Calculated properties

Within rVV10, AsSe2 (space group R-3m) (on the lattice of SbSe2) (remark: doubtful: it relaxed to a cell whose proportions differ from the given one's by over 8%) is found to have a density of electronic states g(E) within roughly 0.2 eV on either side of the Fermi level of 1.077 states/eV per atom.